DFT results

Formula & Symmetry & System & Method & Remark & Total magnetic moment per atom [Bohr magnetons per atom] \\
\hline
strontium magnesium rhenium oxide (Sr$_{2}$MgReO$_{6}$) & No. 225 & pressure: 20 GPa & SCAN & - & 0.0 \\
Ni-Cu-Ag compound Ni$_{2}$CuAg & No. 216 & lattice fixed to that of Ni$_{2}$CuSn & DFT (r2SCAN) & - & 0.2 \\
manganese gallium nitride (Mn$_{3}$GaN) & No. 221 & moments aligned ferromagnetically & DFT (PBE) & - & 0.6 \\
Sc3CoB4 & Immm & - & DFT (PBE) & - & 0.0 \\
niobium manganese nitride (NbMnN) & No. 109 & +2% (001) biaxial strain, out-of-plane dimension fixed & DFT (PBEsol) & - & 0.0 \\
gadolinium hafnium oxide (Gd$_{2}$HfO$_{5}$) & No. 63 & - & PBE+U & - & 0.0 \\
vanadium molybdenum nitride (VMoN$_{2}$) & No. 123 & - & AM05 & doubtful & 0.0 \\
CaRu2ZrO6 & R32 & - & DFT (r2SCAN) & - & 0.2 \\